Simulation summary

Formula & Case & Functional & Remark & Result \\
\hline
nonpolar orthorhombic Pbcn polymorph of HfO2 at cation fractions of 12.5% In and 12.5% Ta & stress-free, Hf24In4Ta4O64 SQS supercell, one configuration & r²SCAN+rVV10 & - & cell volume divided by the number of cation sites 36.35 Å^3 \\
wurtzite AlN co-doped with Ca (12.5% of cation sites) and Zr (12.5% of cation sites) & zero stress, single Al36Ca6Zr6N48 SQS, homogeneous polarization switching via the nonpolar h-BN-like phase & r²SCAN+rVV10 & - & V‡ per cation site 22.26 Å^3; axial ratio c/a of the saddle-point configuration 1.280; calculated band gap (at the transition state) 1.52 eV \\
monoclinic (P21/c) ZrO2 with Be on 3.12% of the cation sites and compensating vacancies on 1.56% of the O sites & clamped to the polar phase's (001) plane at 0% biaxial strain, in its own lowest orientation, one quasi-random Zr31BeO63 cell & r²SCAN+rVV10 & - & cell volume divided by the number of cation sites 34.90 Å^3; half the trace of the in-plane stress tensor (tensile positive) 0.4 GPa \\
ZrO2:Bi (Pca2₁, 6.25% cation-site substitution, 1.56% of O sites vacant for charge balance) & zero stress, single Zr30Bi2O63 SQS cell, homogeneous polarization switching with polar and spacer layers interchanged & r²SCAN+rVV10 & - & V‡ per cation site 34.48 Å^3; calculated band gap (at the transition state) 3.14 eV \\
ZrO2:Ga (Pca2₁, 6.25% cation-site substitution, 1.56% of O sites vacant for charge balance) & (001) film, 0% biaxial strain, one Zr30Ga2O63 SQS & r²SCAN+rVV10 & - & cell volume divided by the number of cation sites 33.73 Å^3; ⟨δ_polar⟩ of the anions from fluorite sites 0.238 Å; half the trace of the in-plane stress tensor (tensile positive) 0.0 GPa \\
rs-Al0.67Sc0.33N doped with 6.25 cat.% Ca and compensated by V_N on 2.08% of the N sites & stress-free, Al29Sc16Ca3N47 SQS supercell, one configuration & r²SCAN+rVV10 & - & cell volume divided by the number of cation sites 19.49 Å^3 \\
polar orthorhombic HfO2 (space group Pca2_1) with 3.12% of the cations replaced by Gd and 3.12% by Ta & zero stress, single Hf30GdTaO64 SQS cell, homogeneous polarization switching with polar and spacer layers interchanged & r²SCAN+rVV10 & another path to the same state is lower; 4f levels left out & V‡ per cation site 35.36 Å^3; calculated band gap (at the transition state) 4.67 eV \\
wurtzite AlN with Sc on 33.3% of the cation sites & (0001) film at +3% biaxial strain, one quasi-random Al32Sc16N48 cell, uniform polarization reversal through the layered hexagonal structure & r²SCAN+rVV10 & - & V‡ per cation site 21.29 Å^3; axial ratio c/a of the saddle-point configuration 1.297; calculated band gap (at the transition state) 1.78 eV \\
ZrO2:Y (Pca2₁, 6.25% cation-site substitution, 1.56% of O sites vacant for charge balance) & on a (111) polar-phase template at -1% epitaxial strain, in its own energetically favored orientation, one Zr30Y2O63 quasirandom configuration & r²SCAN+rVV10 & - & cell volume divided by the number of cation sites 33.91 Å^3; half the trace of the in-plane stress tensor (tensile positive) -3.4 GPa \\
non-polar orthorhombic (Pbcn) HfO2 with uncompensated vacancies on 6.25% of the O sites & no external stress, supercell composition Hf32O60 & r²SCAN+rVV10 & - & cell volume divided by the number of cation sites 35.70 Å^3 \\
polar orthorhombic (Pca21) Hf0.5Zr0.5O2 with Y on 6.25% of the cation sites, Ga on 6.25% of the cation sites and compensating vacancies on 3.12% of the O sites & stress-free, one quasi-random Hf14Zr14Y2Ga2O62 cell, lowest unconstrained path found for polarization reversal in 32 formula units & r²SCAN+rVV10 & - & V‡ per cation site 34.04 Å^3; calculated band gap (at the transition state) 4.13 eV \\
Hf0.5Zr0.5O2:La (Pca2₁, 6.25% cation-site substitution, 1.56% of O sites vacant for charge balance) & on a (001) polar-phase template at +1% epitaxial strain, in its own energetically favored orientation, one Hf15Zr15La2O63 quasirandom configuration & r²SCAN+rVV10 & - & cell volume divided by the number of cation sites 34.42 Å^3; half the trace of the in-plane stress tensor (tensile positive) 2.1 GPa \\
wurtzite Al0.67Sc0.33N with 16.7% B on the cation sublattice & 0% biaxially strained (0001) film, disorder represented by a single Al24Sc16B8N48 SQS, concerted polarization flip through the flat-layered hexagonal structure & r²SCAN+rVV10 & - & V‡ per cation site 20.63 Å^3; axial ratio c/a of the saddle-point configuration 1.430; calculated band gap (at the transition state) 1.45 eV \\
polar orthorhombic HfO2 (space group Pca2_1) with 6.25% of the cations replaced by Sc and 6.25% by Nb & fully relaxed, one Hf28Sc2Nb2O64 SQS, lowest unconstrained polarization switching pathway found for 32 f.u. & r²SCAN+rVV10 & - & V‡ per cation site 32.67 Å^3; calculated band gap (at the transition state) 3.61 eV \\
polar orthorhombic (Pca21) HfO2 with Ca on 9.38% of the cation sites and compensating vacancies on 4.69% of the O sites & stress-free, one quasi-random Hf29Ca3O61 cell & r²SCAN+rVV10 & the polar phase is strongly distorted; a more distorted form of the stress-free polar phase is lower & cell volume divided by the number of cation sites 33.51 Å^3; ⟨δ_polar⟩ of the anions from fluorite sites 0.185 Å \\
tetragonal (P42/nmc) phase of ZrO2 doped with Yb on 12.5% of cation sites, with 3.12% of the O sites vacant for charge compensation & stress-free, Zr28Yb4O62 SQS supercell, one configuration & r²SCAN+rVV10 & - & cell volume divided by the number of cation sites 33.67 Å^3 \\